Simulation summary

Na3LiFe4O8 in C2/m
functional: PBE+U
formation energy: -1.8 eV/atom

Ta4NiAl11 in C222
functional: SevenNet-0 (machine-learned potential)
formation energy: -0.3 eV/atom

HgZnO2 in P3m1
functional: optB88-vdW
remark: doubtful: it includes the strain energy of another functional's geometry
formation energy: -0.9 eV/atom

In6GeS in P-6m2
functional: MACE-MPA-0 (machine-learned potential)
formation energy: 0.1 eV/atom

GaInSb2 in P3m1
functional: revPBE
formation energy: -0.1 eV/atom

CoPdNiSi6 in Imm2
functional: PET-OMat-S (machine-learned potential)
formation energy: -0.3 eV/atom

Cs4SnS4 in P-43m
functional: PBE
formation energy: -1.0 eV/atom

SrPbTiSnO6 in Pmm2
functional: LDA
formation energy: -2.6 eV/atom

As2Sb2STe5, sheet
functional: r2SCAN+D3(BJ)
remark: doubtful: it includes the strain energy of another functional's geometry
formation energy: 0.0 eV/atom

NiPtGeSi in Pmn21
functional: PBEsol
formation energy: -0.5 eV/atom

CrPbO4 in Cmmm
functional: BLYP
remark: doubtful: it includes the strain energy of another functional's geometry
formation energy: -1.3 eV/atom
experiment: CrPbO4 (P21/c): formation enthalpy -225.2 kcal/mol (single crystal, 298 K)

WSe3 in Pm-3m
functional: PBE
formation energy: 0.3 eV/atom

LaVGe3 in P63/mmc
functional: PBE
formation energy: -0.6 eV/atom

B2 FeCo
functional: LDA
formation energy: 0.0 eV/atom

SnWO5 in I4mm
functional: LDA
remark: doubtful: it includes the strain energy of another functional's geometry
formation energy: -2.0 eV/atom

TaNbP2 in Imm2
functional: PET-OMat-S (machine-learned potential)
formation energy: -1.0 eV/atom

Pb2RuGeO6 in I4/m
functional: PBEsol
formation energy: -1.2 eV/atom

ZnSe in P4/nmm
functional: PET-OMAD-S+D3(BJ) (machine-learned potential)
formation energy: -0.5 eV/atom
experiment: ZnSe (zincblende, F-43m): formation enthalpy -163.2 kJ/mol (300 K)

AsSbS3, 2D form
functional: rSCAN
remark: doubtful: it includes the strain energy of another functional's geometry
formation energy: -0.1 eV/atom

AgInW2O8 in P2
functional: WC
remark: doubtful: it includes the strain energy of another functional's geometry
formation energy: -1.8 eV/atom

Sc4InN5 in R-3m
functional: vdW-DF-cx
remark: doubtful: it includes the strain energy of another functional's geometry
formation energy: -1.7 eV/atom

SrSc2TiO6 in R32
functional: BLYP
formation energy: -3.4 eV/atom

Al2NP in Cm
functional: PBEsol+D3
formation energy: -0.8 eV/atom

CaGa6 in Pm-3m
functional: PBEsol
formation energy: 0.2 eV/atom

Hf2TiCN2 in I4mm
functional: LAK
remark: doubtful: it includes the strain energy of another functional's geometry
formation energy: -1.6 eV/atom

alpha-Si3N4
functional: PET-OMat-S (machine-learned potential)
formation energy: -1.2 eV/atom
experiment: formation enthalpy -828.9 kJ/mol (α)

Mn2Co4GeSb in R-3m
functional: PBE
remark: doubtful: it includes the strain energy of another functional's geometry
formation energy: -0.1 eV/atom

Cu6Ti2CrF18 in P-3m1
functional: PBE+U
formation energy: -2.5 eV/atom

Ta5ZrC3Si3 in Cm
functional: PBEsol
formation energy: -0.5 eV/atom

In2AsSb in R3m
functional: PBE+D4
remark: doubtful: it includes the strain energy of another functional's geometry
formation energy: -0.1 eV/atom

Ga4PAs2Sb in Pmm2
functional: r2SCAN
remark: doubtful: it includes the strain energy of another functional's geometry
formation energy: -0.4 eV/atom

CuO in P42/mmc
functional: r2SCAN
remark: doubtful: it includes the strain energy of another functional's geometry
formation energy: -0.7 eV/atom
experiment: CuO (C2/c): formation enthalpy -156.1 kJ/mol (298 K)